Simulation summary

crystal; symmetry; system; theory; remark; result
(Ca, Mo) co-doped monoclinic ZrO2 (P21/c) with 6.25% Ca and 6.25% Mo on the cation sites; -; zero pressure, one Zr28Ca2Mo2O64 SQS; r2SCAN+rVV10; -; "mean static permittivity (at fixed strain) 21.6; lowest principal static permittivity (at fixed strain) 17.3; middle principal static permittivity (at fixed strain) 23.3; highest principal static permittivity (at fixed strain) 24.3"
antipolar orthorhombic Pbca ZrO2; -; polar-phase (101) in-plane lattice, ε∥ = -3%, this phase in its lowest-energy epitaxial orientation; r2SCAN+rVV10; not checked against measurements; energy relative to the polar Pca21 film -28.7 meV per formula unit
beta-Si3N4; P6_3/m; Os-on-Si substitution, charge +1, spin 1/2, about Cs symmetry, nucleus: N with 2 Si at 1.75 Å and 1 Os at 1.96 Å, 1.96 Å from the atom with the most spin; HSE06; -; "isotropic ¹⁴N hyperfine coupling a -4.55 MHz; axial ¹⁴N hyperfine coupling b (A∥ = a + 2b) 1.36 MHz; quadrupole coupling eQVzz/h of ¹⁴N -2.95 MHz; field-gradient asymmetry η 0.58; net spin on the atom (in its Voronoi cell) 0.026 electrons; net s spin on the atom (in its PAW sphere) -0.002 electrons"
gaseous SiH3(OMe); -; name: methoxysilane; binary-encounter-Bethe (BEB) theory on G0W0 levels//ωB97X-D3(BJ); not checked against measurements; "total electron-impact ionization cross section at 100 eV 8.62 Å²; total electron-impact ionization cross section at 200 eV 6.85 Å²; total electron-impact ionization cross section at 500 eV 4.01 Å²; total electron-impact ionization cross section at 1000 eV 2.43 Å²"
formation of In(NH2)2(NH3)(OOH) and In(NH2)3(NH3) from H2O2 and In(NH2)2(NH3)(NHIn(NH2)2(NH3)) in an aqueous medium; -; in pure water, 1 M undissociated molecules, continuum solvation only; LC-ωPBE-D3(BJ)/SMD//B3LYP-D4; checked against only a few measurements; Gibbs energy of reaction at 25 °C -18.8 kJ/mol
Σ43 (335)[1-10] symmetric tilt grain boundary in fcc Cu; -; loaded normal to the GB at 0 K, lateral dimensions fixed, 44-site bicrystal, minimum width 2.5 Å, GB spacing 12 Å, 450 eV cutoff, strain relative to the clean bicrystal length, tension positive; RPBE; the cell's two boundaries interact; "normal stress (at 0% strain) -0.4 GPa; normal stress (at 3% strain) 3.9 GPa; normal stress (at 6% strain) 7.0 GPa; normal stress (at 9% strain) 9.5 GPa; normal stress (at 12% strain) 11.5 GPa; normal stress (at 15% strain) 13.1 GPa"
θ-Al2O3; C2/m; Si-on-Al substitution, Al site type: 4 × O at mean 1.77 Å, spin polarization 1 μB at q = 0 and 0 μB at q = -1; r2SCAN; "one charge is never the lowest (negative U); from an extrapolated curve; such values missed their lab check"; "relaxation energy (charge -1, from the geometry of charge 0) 1.41 eV; Huang Rhys factor (charge -1, from the geometry of charge 0) 19"
dissociation of adsorbed AlH3(N(CH3)3) into adsorbed AlH3 and adsorbed N(CH3)3 on Ru(0001) with 11.8 F nm⁻² preadsorbed; -; slab area 1.02 × 10⁻¹⁴ cm² per cell; RPBE//rev-vdW-DF2; "an adsorbed state may be short-lived; it may split as it lands; only an estimate, as no saddle converged"; activation barrier from the adsorbed reactant 2.03 eV
cubic Sc2O3; Ia-3; Zr-on-Sc substitution neighboring an O vacancy, charge -1, on the Sc site with 6 O at 2.08 to 2.16 Å, atom: O with 3 Sc at 2.07 to 2.16 Å and 1 Zr at 2.28 Å, 2.3 Å from the defect; r2SCAN; the vacancy's electrons may be shared out unevenly; "Bader charge of O (ground state) -1.39 e; change in the Bader charge of O (from the perfect crystal) -0.01 e"
Al3Ti; I4/mmm; Be-on-Al substitution, lowest-energy inequivalent site, rich limits bounded by the elemental phases or spontaneous vacancy formation, competing compounds not considered; PBEsol on r2SCAN geometries; not checked against measurements; "solution energy (Ti-rich, Be from bulk Be) 0.41 eV; solution energy (Al-rich, Be from bulk Be) 0.95 eV"
GeSe2 in non-crystalline form; -; one CO2 molecule, at rest in the lowest-energy site of one cell, centered 3.14 Å from the nearest atom of the pristine glass, shortest contact C–Se 3.28 Å; r2SCAN+rVV10; a learned potential made the glass; "harmonic wavenumber of the guest with the glass held still (7th highest mode) 60 cm-1; harmonic wavenumber of the guest with the glass held still (8th highest mode) 40 cm-1"
CH3-Si(111) (every atop Si site bearing one CH3); -; etch step (*Si)3Si(CH3) + HF(g) + HF(g) → (*Si)3SiF + CH4(g) + HF(g) (HF replacing CH3, with a second HF as the proton's relay), simulation box with 1.15 nm² in-plane area; r2SCAN+rVV10; -; "zero-point correction to the activation barrier (from the adsorbed state) -0.11 eV; zero-point correction to the transition-state energy (relative to the separated reactants) 0.02 eV; zero-point correction to the co-adsorption energy of both molecules before reaction 0.13 eV; zero-point correction to the reaction energy (from the separated reactants to the separated products) 0.03 eV"
OH-terminated α-cristobalite SiO2(101), 4.9 single SiOH/nm²; -; "reaction O-Co(iPr-amd)* + HCOOH → O-Co(O2CH)* + HiPr-amd (co-reactant's ligand exchange; following O-H* + Co(iPr-amd)2 → O-Co(iPr-amd)* + HiPr-amd; the grafted Co is bonded to one O and one OH of the surface; iPr-amd = N,N'-diisopropylacetamidinato), slab model with a 1.63 nm² lateral cell"; HSE06-D3(BJ)//r2SCAN+rVV10; "r2SCAN+rVV10 missed its lab check on barriers; a lower path may exist; the reference surface isn't in its lowest form; the reference surface relaxed to a lower form"; "activation barrier (from the adsorbed state) 0.17 eV; transition-state energy (relative to the separated reactants) -0.54 eV; reverse barrier (from the adsorbed products) 0.82 eV; overall barrier (largest rise from any state to a later one, desorption included) 1.65 eV"
dissociation of adsorbed Ta(CH3)2(NH)Cl to adsorbed Ta(CH3)2Cl and NH on N-terminated ε-TaN(10-11); -; -; harmonic transition-state theory on rev-vdW-DF2; this method missed its lab check on barriers; "log10 of the forward rate constant in s⁻¹ (200 °C) 4.9; log10 of the forward rate constant in s⁻¹ (300 °C) 6.2; log10 of the forward rate constant in s⁻¹ (400 °C) 7.2; log10 of the backward rate constant in s⁻¹ (300 °C, per site at unit coverages) 7.8"
Fe_3 on single-layer MoSe2; -; unreacted adsorbed state; rev-vdW-DF2; "the same calculation in r2SCAN+rVV10 missed its lab check; rests on an intact structure that is metastable against reacting with the surface; the flat form isn't level"; energy of the heaped or upright form less the flat-lying form -0.10 eV
clean (10-10) surface of AlN; -; "C atom (in C12H10Co2O6; bonded to O and Co; one of 3 alike) of reacted dicobalt hexacarbonyl tert-butylacetylene (rearranged), adsorbed at an areal density of 0.59/nm²"; PBEsol ΔSCF on r2SCAN+rVV10 geometries; "its lab check passed, but had no case like this; other products may be lower; less sure, as electrons probably drifted into a level that the hole pulls down"; core-level C 1s binding energy (from the vacuum level of the adsorbate-free surface, calibrated to one measured line) 292.22 eV
gaseous GaCl2(NC4H8); -; name: dichloro(pyrrolidino)gallium; G0W0@ωB97X-D3(BJ)//ωB97X-D3(BJ); not checked against measurements; "binding energy of occupied level 20 (counted from the highest, with levels of like energy grouped) 24.5 eV; binding energy of occupied level 21 (counted from the highest, with levels of like energy grouped) 25.0 eV; binding energy of occupied level 22 (counted from the highest, with levels of like energy grouped) 27.1 eV; binding energy of occupied level 23 (counted from the highest, with levels of like energy grouped) 27.3 eV; binding energy of occupied level 24 (counted from the highest, with levels of like energy grouped) 27.3 eV; binding energy of occupied level 25 (counted from the highest, with levels of like energy grouped) 28.5 eV"
product complex (PC) for Rh(CH2CHCH2)3 + CH3SH → Rh(CH2CHCH2)2(CH3S) + CH3CHCH2 (protolysis, gas phase); -; total electron spin 0; PBE0-D3(BJ)//ωB97X-D3(BJ); not checked against measurements; enthalpy at 298 K relative to the separated reactants -65.4 kJ/mol
gaseous NbCl5(thf)⁺; -; doublet, cation of: pentachloro(tetrahydrofuran)niobium; ωB97X-D3(BJ); -; "shortest Nb-Cl distance (center to ligand) 2.218 Å; longest Nb-Cl distance (center to ligand) 2.456 Å; Nb-O distance 2.174 Å; smallest Cl-Nb-Cl angle 62 degrees; largest Cl-Nb-Cl angle 155 degrees; smallest Cl-Nb-O angle 82 degrees"
the reaction SiH3Cl* → SiH2Cl* + H* on Si-terminated CoSi2(111) precovered with 6.3 CH2CHCH2 per nm²; -; 1.12 nm² cell; RPBE//rev-vdW-DF2; "the surface itself rearranges; the barrier may be too high, as the path starts above the reactants' lowest state; the layer rearranges into a higher form than its reference, and a lower one may exist; the search may have missed a lower arrangement of the layer; a lower path may have been missed; DFT didn't follow the whole path; the reactant is unbound in this method, so this means little"; activation barrier from the adsorbed reactant 2.76 eV
one additional S atom incorporated in an amorphous MoN matrix; -; zero-point energy omitted, average of the model structures; RPBE on rescaled r2SCAN geometries; "not checked against measurements; an unconverged hop may be higher; leaves out a cell with no converged saddle; for H in metallic glasses such barriers are mostly above the measured ones; a learned potential made the glass"; activation energy of permeation (per atom, from triplet S2 gas) 2.79 eV
gas-phase dissociative ionization e⁻ + HfCp(OMe) → Hf(OMe)⁺ + Cp + 2 e⁻; -; -; CCSD(T)//ωB97X-D3(BJ); "not checked against measurements; spin-contaminated"; thermochemical threshold energy at 0 K 10.43 eV
C; Fd-3m; Be on C's site, charge +1, spin 3/2, about Td symmetry, nucleus: C with 4 C at 1.53 to 1.54 Å, 5.05 Å from the atom with the most spin, mean of 12 alike; HSE06; -; "isotropic ¹³C hyperfine coupling a 0.54 MHz; axial ¹³C hyperfine coupling b (A∥ = a + 2b) 0.55 MHz; net spin on the atom (in its Voronoi cell) 0.009 electrons; net p spin on the atom (in its PAW sphere) 0.007 electrons"
amorphous In-Ga-O with In:Ga = 3:1; -; "H atom (of a hydroxyl; nearest O at 1.015 and 1.54 Å; its O has Ga at 1.95 Å (which has 3 O), In at 2.16 Å (5 O)) at interstitial H (charge -1; as a hydroxyl; nearest metals Ga at 2.3 Å, In at 2.4 Å, Ga at 2.6 Å, In at 2.6 Å and In at 3.4 Å)"; LAK on r2SCAN geometries; "such values missed their lab check, which had only other elements; a learned potential made the glass; it may ionize in a larger cell; metals trap two of the electrons, and in HSE06 such forms are almost never as stable as charge +1"; "quadrupole coupling C_Q of ²H 0.151 MHz; field-gradient asymmetry η 0.16"
amorphous In-Ga oxide (In:Ga = 1:5); -; "Ga atom (bonded to 4 O; to 5 O without the defect; 2.16 Å from the defect) at an O vacancy (charge +2; the missing O was bonded to 3 Ga; nearest metals Ga at 1.9 Å, Ga at 2.2 Å, Ga at 2.8 Å, Ga at 3.0 Å and Ga at 3.3 Å)"; HSE06 on r2SCAN geometries; "such values missed their lab check; a learned potential made the glass; includes a lasting rearrangement of the glass"; quadrupole coupling C_Q of ⁷¹Ga -16.0 MHz
GaN; -; Ni-on-Ga substitution, defect charge -1, spin magnetic moment 2 μB; r2SCAN; -; "on-site force constant of Ni (softest direction) 10.6 eV/Å²; on-site force constant of Ni (intermediate direction) 11.4 eV/Å²; on-site force constant of Ni (stiffest direction) 11.7 eV/Å²"
WC; P-6m2; Pd-on-C substitution; RPBE on r2SCAN geometries; not checked against measurements; solution energy (against bulk Pd and diamond) 7.77 eV
formation of WH(SH)(CO)5 from W(CO)5 and H2S by gas-phase oxidative addition; -; -; ωB97M-V//ωB97X-D3(BJ); -; "Eckart tunneling factor at the highest transition state (100 °C) 1; Eckart tunneling factor at the highest transition state (200 °C) 1; Eckart tunneling factor at the highest transition state (300 °C) 1; Eckart tunneling factor at the highest transition state (400 °C) 1"
monoclinic HfO2; -; N-on-O substitution neighboring a Zr-on-Hf substitution, charge 0, spin 1/2, on the O site with 3 Hf at a mean 2.08 Å, about C1 symmetry, nucleus: N with 2 Hf at 2.10 to 2.11 Å and 1 Zr at 2.19 Å, part of the defect and with the most spin; DD-PBE0 on HSE06 geometries; this charge is never the stable one; "isotropic ¹⁴N hyperfine coupling a 15.4 MHz; axial ¹⁴N hyperfine coupling b (A∥ = a + 2b) 36.0 MHz; quadrupole coupling eQVzz/h of ¹⁴N 6.61 MHz; net spin on the atom (in its Voronoi cell) 0.841 electrons"
amorphous Ga-Zn-O with Ga:Zn = 2:1; -; "O atom (bonded to 3 Zn; 2.96 Å from the defect) at interstitial H (charge -1; as H on metal; nearest metals Ga at 1.6 Å, Zn at 1.8 Å, Zn at 3.0 Å, Ga at 3.4 Å and Ga at 3.4 Å)"; LAK on r2SCAN geometries; "such values missed their lab check; a learned potential made the glass; usually not the lowest form at this charge"; quadrupole coupling C_Q of ¹⁷O -2.28 MHz
the gas-phase dissociation GeMe3(NiPr2) → GeMe2(NiPr2) + CH3; -; -; B2GP-PLYP-D3(BJ)//ωB97X-D3(BJ); not checked against measurements; bond dissociation energy at 0 K 3.21 eV
Ge; -; substitutional B impurity neighboring a substitutional Bi impurity, at the experimental lattice parameters, charge state 0; r2SCAN; -; "Bader charge of Ge (mean over 3 atoms 2.7 Å from the defect's centre) 0.12 e; Bader charge of Ge (mean over 3 atoms 3.4 Å from the defect's centre) -0.03 e; Bader charge of Ge (mean over 5 atoms 4.0 Å from the defect's centre) -0.01 e; Bader charge of Ge (mean over 3 atoms 4.8 Å from the defect's centre) -0.01 e; Bader charge of Ge (one atom 5.3 Å from the defect's centre) 0.00 e; Bader charge of Ge (one atom 5.6 Å from the defect's centre) 0.00 e"